formula; symmetry; method; remark; result; measured
Sc2PdCuAl4; Amm2, #38; r2SCAN; -; "shear modulus 68.5 GPa; Young's modulus of elasticity 170 GPa; Poisson's ratio σ 0.24; theoretical density 4.56 g/cc; bulk modulus (K) 109 GPa; universal anisotropy factor AU 0.64"; -
TaRhB; Cmcm, #63; r2SCAN; -; "ħω_p 4.69 eV; root mean square (RMS) electron velocity on the Fermi surface 4.04 ×10⁵ m/s; product of resistivity and mean free path 10.7 ×10⁻¹⁶ Ω m²; smallest principal plasma frequency 2.62 eV; ωp,max 6.20 eV; ρ0λ along the best axis 6.77 ×10⁻¹⁶ Ω m²"; -
Ta8Ni; I4/mmm, #139; r2SCAN; -; heat of formation -0.02 eV atom⁻¹; -
Ba2(TeO2)(TeO3); Pm, #6; r2SCAN; -; "pressure derivative of the band gap -39.4 meV/GPa; calculated ∂Eg/∂(ln V) 1.72 eV; calculated hydrostatic deformation potential of the lowest direct gap (dE/d ln V) 0.94 eV; bulk modulus (K) 43.7 GPa"; -
Tl2CdInCl5; Immm; r²SCAN+rVV10; -; "electron effective mass me* along the a direction 0.58 m_e; electron mass parallel to the b-axis 0.64 m_e; electron mass parallel to the c-axis 0.68 m_e"; -
HfVN; P4/nmm, #129; r2SCAN; -; "elastic constant C11 440 GPa; elastic constant C12 162 GPa; elastic constant C13 143 GPa; elastic constant C33 445 GPa; elastic constant C44 150 GPa; elastic constant C66 201 GPa"; -
CeCuTeS; P21/c, #14; r2SCAN; -; cell volume per atom 23.2 Å3/atom; -
V2CrSi; Ama2; r2SCAN; -; "shear modulus 134 GPa; Young's modulus of elasticity 336 GPa; Poisson's ratio σ 0.25; theoretical density 6.19 g/cc; bulk modulus (K) 228 GPa; universal anisotropy factor AU 0.06"; -
C11H11ClN2O2S; P-1, #2; r²SCAN+rVV10 shifted to the HSE06 gap; -; "refractive index in the long-wavelength limit 1.82; electronic dielectric constant 3.31; RI at 589 nm 1.88; double refraction at long wavelengths 0.391; Δn at 589 nm 0.457; V-number 18"; -
CsAg2PuBr6; P-1, #2; r²SCAN+U; -; heat of formation -1.39 eV atom⁻¹; -
AgSe; P-1, #2; r2SCAN; -; "Ag 4d orbital occupancy per atom 9.8; occupied Ag 4d band centre relative to the VBM -4.09 eV; Se 4p orbital occupancy per atom 4.5; occupied Se 4p band centre relative to the VBM -3.38 eV"; -
Ga(SO4)F; C2/c, #15; r2SCAN; -; "electron DOS effective mass 0.51 m_e; effective density of states in the conduction band at 300 K 9.2e+18 cm⁻³; energy distance from the lowest conduction band to the next 3.23 eV; hole effective mass 2.5 m_e; hole DOS effective mass 2.8 m_e; effective DOS Nv (T = 300 K) 1.2e+20 cm⁻³"; -
Ca2Cu6Sb5; I4/mmm, #139; r2SCAN; -; "mean Ca Bader volume 15.4 Å³; mean Cu Bader volume 15.9 Å³; mean Sb Bader volume 29.4 Å³"; -
AgPd4Te8; F-43m, #216; r²SCAN+rVV10; -; "CIELAB lightness L* 77; a* (CIELAB colour) -2; CIELAB yellow-blue coordinate b* 0.00; C* (CIELAB color) 2"; -
NaMnIn2Cl5; Cmc21; r²SCAN+U+rVV10; -; occupied Cl 3p band centre relative to the VBM -3.10 eV; -
Na3ScNp2Se6; C2/m, #12; r²SCAN+rVV10; -; cell volume per atom 25.3 Å3/atom; -
Cs2TbDyS4; P-3m1, #164; r²SCAN+rVV10; 4f levels left out; "E_above_hull 0.0 meV atom⁻¹; theoretical density 5.19 g/cc"; -
Li2AgTiF8; Cmmm, #65; r2SCAN; -; energy separation to the next valence band of the same spin 0.29 eV; -
Cs2Au2P2S6; C2/m, #12; r²SCAN+rVV10; -; "Cs 5p orbital occupancy per atom 6.0; occupied Cs 5p band centre relative to the VBM -7.29 eV; Au 5d orbital occupancy per atom 9.6; occupied Au 5d band centre relative to the VBM -2.89 eV; P 3p orbital occupancy per atom 2.9; S 3p orbital occupancy per atom 4.6"; -
YFeO4; I41/amd, #141; r²SCAN+U; -; "effective DOS Nv (T = 300 K) 1.7e+19 cm⁻³; energy separation to the next valence band of the same spin 0.59 eV; energy separation between the spin-up and spin-down valence-band maxima 1.24 eV"; -
L21 Co2CrAl; -; r²SCAN + spin-orbit coupling; -; spin part of the magnetisation 0.77 T; saturation moment per atom = 0.388 μB (ground state)
Sr2Zn3AlSn4; P-4m2, #115; r2SCAN; -; N(EF) including spin-orbit coupling 0.19 per eV per atom; -
Mg2ZrNi9; R-3m, #166; r²SCAN + spin-orbit coupling; -; "magnetocrystalline anisotropy K -0.34 MJ/m³; magnetocrystalline anisotropy energy -0.035 meV per magnetic atom; spin part of the magnetisation 0.20 T"; -
ScNi4Sb; F-43m; r2SCAN; -; "asymmetry parameter of the electric field gradient at Sb 0.00; Sb quadrupolar coupling constant CQ (absolute value) 10.1 MHz; highest NQR transition frequency for Sb 3.04 MHz"; -